First-principles data

crystal  symmetry  system  functional  remark  result
a-Si:H with C_H = 10 at.% (simulation cell: H12Si108)  -  reaction Si-H + HBr → Si-Br + H2 of one molecule with one Si-H bond, mean over 3 typical bonds  rev-vdW-DF2 on r²SCAN+rVV10 geometries  the same calculation in r2SCAN+rVV10 missed its lab check on reaction energies; a learned potential made the glass; some cells of the glass have a lower form  net reaction energy (zero at infinitely separated molecule and glass, byproduct evolved as free gas, exothermic negative) -0.30 eV
amorphous gallium-zinc oxide (5:1 Ga:Zn)  -  12 O atoms (those within 4 Å of the defect) at an O vacancy (charge +2; the missing O was bonded to 3 Ga; nearest metals Ga at 2.2 Å, Ga at 2.5 Å, Ga at 2.6 Å, Ga at 3.1 Å and Zn at 3.1 Å)  r2SCAN  not checked against measurements; a learned potential made the glass; without the cell's charged background, about 0.2 eV higher per unit of positive charge  mean initial-state ΔEB(O 1s) relative to the same atoms with no defect 0.28 eV
beta-trisilicon tetranitride  No. 176  Al–C complex (Al(Si)–C(Si)), net spin 1 μB at charge 0 and 0 μB at charge -1, in a metastable form at charge -1  DD-r²SCAN  such values missed their lab check  lattice relaxation energy in charge state 0, starting from the relaxed structure of charge state -1 0.95 eV; Huang-Rhys parameter for charge state 0, from the relaxed geometry of charge state -1 13; 1D effective phonon energy ħΩ, charge 0, 0/-1 CCD 64 meV; lattice relaxation energy in charge state -1, starting from the relaxed structure of charge state 0 1.02 eV; Huang-Rhys parameter for charge state -1, from the relaxed geometry of charge state 0 13; 1D effective phonon energy ħΩ, charge -1, 0/-1 CCD 70 meV
SiH3 adsorbed on Si-terminated IrSi(011) (axes b < a < c) precovered with 8.9 CH3 per nm²  -  1.57 nm² cell  r²SCAN+rVV10//rev-vdW-DF2  the same calculation in rev-vdW-DF2 missed its lab check on clean surfaces; an adsorbed state may be short-lived; the layer has a lower arrangement that the search missed  change in E_ads with respect to the pristine surface (positive = less strongly bound) 0.65 eV
alpha-germanium  -  substitutional Fe (Fe(Ge)), at the measured lattice, charge -2, spin 2, about D2d symmetry, nucleus: Fe with 4 Ge at 2.40 Å, part of the defect and with the most spin  r²SCAN on HSE06 geometries  -  N↑ − N↓ in the atom's Voronoi cell 3.336 electrons
zinc-blende GaAs  F-43m  interstitial N, net spin 1 μB at charge 0 and 0 μB at charge -1  r2SCAN  -  mass-weighted displacement ΔQ between charge states 0 and -1 5.45 amu^½ Å; largest single-atom relaxation between charge states 0 and -1 0.54 Å
FeCl2(10-14)  -  reaction Fe(hfac)* + Cl* → Fe vacancy + FeCl(hfac)(g) at a top Fe atom (originally bonded to 5 Cl), 1.50 nm² cell  RPBE//r²SCAN+rVV10  not checked against measurements; includes a rearrangement of the surface; its electronic state is in doubt; the vacancy's form may be peculiar to r2SCAN+rVV10  E_des of the etch product -0.85 eV
zinc-blende gallium(III) antimonide  -  Si–H complex (Si(Sb)–H(i)), charge 0, C3v symmetry, local vibrational mode: the 3rd highest of 4, 2-fold degenerate  PBEsol at r²SCAN's lattice  -  harmonic frequency calculated in the 64-atom host supercell with one k-point 345 1/cm
Si-doped InAlP2 (P-4m2, 6.25% of In sites substituted, 6.8×10²⁰ cm⁻³)  -  ordered alloy, periodic array of neutral dopants, at the undoped r2SCAN lattice, no spin-orbit coupling  r2SCAN  the same calculation in HSE06 missed its lab check; the sampled k-points may miss some valleys  conductivity effective mass of the undoped host with an equal electron concentration in jellium 0.427 mₑ; bare plasma frequency ωp of the dopant-free host with equally many electrons in jellium 1.48 eV
CH3/Rh(111) with 1.9 EtCp nm⁻² preadsorbed  -  1.57 nm² cell  rev-vdW-DF2  -  d_min(C–Rh), adsorbate C to surface Rh 2.09 Å; C–H bond length in the adsorbate 1.10 Å
breakup of adsorbed Al(N(CH3)2)Cl into surface-bound AlCl and N(CH3)2 fragments on the Al/Ru-terminated (110) face of RuAl  -  -  RPBE//rev-vdW-DF2  -  transition-state energy relative to the adsorbed reactant 0.67 eV
a-InGaZnO4 (cooling rate 3 K/ps)  -  In atom (bonded to 6 O; 3.71 Å from the defect) at an O vacancy holding one H (charge -1; as H on metal; the missing O was bonded to 2 Ga and 2 Zn; nearest metals Ga at 1.6 Å, Zn at 1.7 Å, Zn at 2.0 Å, Ga at 2.5 Å and Zn at 3.4 Å)  HSE06 on r²SCAN geometries  such values missed their lab check, which had only other elements; a learned potential made the glass; it may ionize in a larger cell; metals trap two of the electrons, and in HSE06 such forms are almost never as stable as charge +1  C_Q (e²qQ/h) of ¹¹⁵In 257 MHz
c-boron nitride  -  Mg–Si complex (Mg(B)–Si(B)), charge +1, spin 1/2, about Cs symmetry, nucleus: B with 4 N at 1.55 to 1.57 Å, 2.7 Å from the atom with the most spin  r²SCAN on HSE06 geometries  in a test radical the isotropic part was over 25% off the all-electron value  isotropic component of the boron-11 hyperfine interaction -5.05 MHz; dipolar hyperfine coupling T of ¹¹B (A∥ = a_iso + 2T) 0.53 MHz
Al/P co-doped tetragonal Hf0.5Zr0.5O2 (P42/nmc) with 3.12% Al and 3.12% P on the cation sites  -  stress-free, one quasi-random Hf15Zr15AlPO64 cell  r²SCAN+rVV10  not checked against measurements; the tetragonal cell is distorted, and is tetragonal only on average; the cell is held, and may deform if free  average ion-clamped dielectric constant ε∞ 4.81
AlN(0001), with three F for every four top Al atoms  -  surface Al atom (bonded to F and 3 N; 1.7 Å below the adsorbate-free surface's top heavy atom; one of 3 alike) beside intact adsorbed ZnEt2, coverage 1.00 per nm²  HSE06 ΔSCF on r²SCAN+rVV10 geometries  its lab check passed, but had no case like this; the slab has an unscreened polarization field; the slab's own field lowers the top's lines by roughly 0.55 eV against the substrate's; its calibration, in a metal, may not carry over; at best metastable, as a reacted form is lower; a bond of the surface opens  Al 2p3/2 binding energy (referenced to the vacuum level of the adsorbate-free surface, calibrated to one measured line) 79.72 eV
GaN(0001) with 0.75 ML F (relative to top-layer Ga)  -  ligand transfer F* + AlCl(CH3)2 → CH3* + AlFCl(CH3), which hands CH3 to a top Ga atom (originally bonded to 3 N and 3 F), 1.40 nm² cell  HSE06-D3(BJ)//r²SCAN+rVV10  r2SCAN+rVV10 missed its lab check on barriers; a barrierless path may exist; a bond has opened before the start, over an unknown barrier; other bonds change too; the polar slab has an unscreened field  activation barrier relative to the adsorbed state 0.30 eV; overall energy barrier, desorption included (largest energy rise from any state to any later state) 3.72 eV
amorphous In-Ga-Zn oxide (In:Ga:Zn = 2:3:1)  -  In atom (neighbours O at 2.10, 2.10, 2.13 and 2.17 Å; nearest metal In at 3.25 Å; 2.25 Å from the defect) with the most spin in its sphere at an O vacancy holding one H (charge 0; as H on metal; the missing O was bonded to 2 In and 2 Ga; nearest metals Ga at 2.0 Å, In at 2.1 Å, Ga at 2.2 Å, In at 2.2 Å and Zn at 3.4 Å)  LAK on r²SCAN geometries  not checked against measurements; a learned potential made the glass; it may ionize in a larger cell; the isotropic part lacks core polarization; this form is never the stable one in HSE06  ¹¹⁵In hyperfine tensor average (Axx + Ayy + Azz)/3 4051 MHz; ¹¹⁵In HFCC (smallest-magnitude principal component) 3967 MHz; middle eigenvalue of the In-115 hyperfine matrix (ordered by magnitude) 3973 MHz; ¹¹⁵In HFCC (largest-magnitude principal component) 4211 MHz
pristine Cu(110)  -  Si atom (in C3H9Si; bonded to 3 C, and to 2 Cu of the surface) of the adsorbed product of the step SiMe3(NMe2) → SiMe3* + NMe2*, coverage 0.93 per nm²  PBEsol ΔSCF on r²SCAN+rVV10 geometries  not checked against measurements; the product may have lower forms  core-level Si 2p3/2 binding-energy shift (relative to Si bonded to N and 3 C in gaseous SiMe3(NMe2), after adding the adsorbate-free surface's work function) -1.85 eV
amorphous TiSi2O6  -  reaction Ti-O + NH3 → Ti-NH2 + H-O of one molecule with one Ti-O bond, at one 2.18 Å bond picked for a low product, with the attacked Ti bonded to 6 O, and the leaving O to 3 Ti at angles of 92° and 98° to the bond  r²SCAN on r²SCAN+rVV10 geometries  barely checked against measurements; a learned potential made the glass; other bonds change too; probably about 0.2 eV too low, to judge by coupled cluster on molecules; the search is unsure in glasses with a metal  E(TS) − E(free molecule) − E(empty glass) 0.40 eV
alpha-quartz silicon(IV) oxide  -  Al–Sn complex (Al(Si)–Sn(Si)), net spin 2 μB at charge +1 and 1 μB at charge 0, in a metastable form at charge 0  r2SCAN  one charge would lose its carrier to a band; depends on the cell's size; from an extrapolated curve; such barriers missed their lab check, and real ones can be far lower  Marcus-theory energy barrier to hole capture, initial charge 0 0.23 eV
pristine W(110)  -  ordered monolayer of the phosphonic acid C6H2F5O3P (R-PO(OH)2 → RPO3H* + ½ H2, R = pentafluorophenyl), 3.54 molecules per nm², 2 per cell  BEEF-vdW on rev-vdW-DF2 geometries  this kind of calculation missed its lab check; such changes were mostly too negative  work function shift ΔΦ on coating -1.03 eV
the reaction Nb(CH3)3Cl2* → Nb(CH3)3Cl* + Cl* on Si-terminated NbSi2(10-12) precovered with 9.8 H per nm²  -  1.53 nm² cell  rev-vdW-DF2  this method missed its lab check on clean surfaces' barriers; the layer rearranges into a higher form than its reference, and a lower one may exist; the saddle has no imaginary mode on a rigid slab; the surface itself rearranges  transition-state energy relative to the adsorbed reactant 0.51 eV
amorphous gallium-zinc oxide (1:1 Ga:Zn)  -  O atom (bonded to 2 Ga and 1 Zn; 3.17 Å from the defect) at interstitial H (charge -1; as a hydroxyl; nearest metals Zn at 2.3 Å, Zn at 2.5 Å, Zn at 2.6 Å, Zn at 2.6 Å and Ga at 2.8 Å)  r2SCAN  not checked against measurements; a learned potential made the glass; metals trap two of the electrons; without the cell's charged background, about 0.2 eV higher per unit of positive charge; with the core hole its sign may differ  initial-state chemical shift of the O 1s binding energy from its mean in the defect-free film 0.20 eV; ΔEB(O 1s, initial state) with respect to the same site in the defect-free cell -0.19 eV
the reaction SiH2Cl2* → SiH2Cl* + Cl* on Ru/Si-terminated CsCl-type RuSi(110) precovered with 3.1 PF3 per nm²  -  0.97 nm² cell  harmonic transition-state theory on r²SCAN+rVV10//rev-vdW-DF2  the same calculation in rev-vdW-DF2 missed its lab check on clean surfaces' barriers; the barrier may be too high, as the path starts above the reactants' lowest state  log10 kb (s⁻¹ per site, unit coverages) at 300 °C 5.6; log10 of the reactive sticking coefficient at 300 °C, neglecting site blocking by the layer -0.2
clean (0001) surface of hexagonal La2O3  -  F atom (bonded to 3 La of the surface) of reacted HF (split into F (on La) and H (on O)), coverage 0.83 per nm²  PBEsol ΔSCF on r²SCAN+rVV10 geometries  not checked against measurements; other products may be lower; a little less sure, as it converged slowly  F 1s core-level shift (CLS) from the line of F bound to H in gas-phase HF -6.25 eV
bare Ru(0001) surface  -  band of the rock of CH2 bonded to C and Zn (one mode per cell) at the reacting site after the step ZnEt2 → ZnEt* + Et*, 1.0 nm² cell  PBEsol  not checked against measurements; the product may have lower forms  infrared band strength per cell for out-of-plane polarisation 0.0 km/mol
cubic yttrium sesquioxide  No. 206  Zn-on-Y substitution (Zn(Y)), charge 0, spin 1/2, on the Y site with 6 O at a mean 2.28 Å, about C1 symmetry, nucleus: Y with 6 O at 2.22 to 2.33 Å, 2.33 Å from the atom with the most spin  HSE06  a lower, rearranged state exists; the isotropic part lacks core polarization  isotropic hyperfine constant a of yttrium-89 6.14 MHz; ⁸⁹Y dipolar hyperfine coupling constant T (A∥ = A_iso + 2T) -0.13 MHz
single Ca atom on suspended 1H-MoS2 monolayer with a 21.8° 5-7 tilt grain boundary having Mo-Mo bonds  -  -  r²SCAN+rVV10  not checked against measurements; the saddle is unconfirmed  permeation barrier across the sheet, referenced to the landing site 5.38 eV
Sc solute atom at a CSL interface of Mo(110) and Ru(0001)  -  one solute atom per 1.05 nm², matched at 15:16 surface cells, rotated by 24.7°, Ru strained by 3% and 0.9%  r2SCAN  not checked against measurements; an idealized interface, with no sites tried inside the Ru  free-surface segregation energy E_seg (substitutional site in bulk Mo → Ru fracture surface, negative if bound) -1.35 eV
zinc-blende indium monophosphide  No. 216  Na-on-In substitution (Na(In)), net spin 0 μB at charge 0 and 1 μB at charge -1  HSE06  the spin is unsure; one vibration describes it poorly; such barriers missed their lab check, and real ones can be far lower  electron capture barrier Eb (classical, CCD, initial charge state q = 0) 0.29 eV
gaseous AlCl3(thf)  -  name: trichloro(tetrahydrofuran)aluminium  binary-encounter-Bethe (BEB) theory on G0W0 levels//ωB97X-D3(BJ)  not checked against measurements  electron collisional ionisation rate coefficient in a Maxwellian plasma with kT_e = 2 eV 4.2e-16 m³/s; electron collisional ionisation rate coefficient in a Maxwellian plasma with kT_e = 3 eV 4.1e-15 m³/s; electron collisional ionisation rate coefficient in a Maxwellian plasma with kT_e = 5 eV 3e-14 m³/s; electron collisional ionisation rate coefficient in a Maxwellian plasma with kT_e = 10 eV 1.7e-13 m³/s
free-standing wz-AlN(10-10) (bulk space group P6_3mc, thickness of 6 cation layers)  -  3×2 cell, bare, doped with 1 Sc for Al per 92 Å² cell, dopants in the outermost cation layer  one-shot HSE06 on r²SCAN+rVV10 orbitals and geometries  not checked against measurements; the k-mesh can miss a band edge  ionization energy (IE) on the side nearer the dopant atoms 5.87 eV; ionization potential on the side away from the dopants 6.45 eV; electron affinity (E_vac − EC), near-dopant face 2.08 eV; electron affinity χ on the far side of the film 2.65 eV; calculated band-gap energy (counting any surface states) 3.79 eV